compound & symmetry & method & ρ_calc [g/cm^3] & energy relative to the most stable decomposition products [meV atom⁻¹] \\
\hline
rhombohedral Cl3 Ir1 Te6 & #167 & r2SCAN+D4 & 6.00 & -19 \\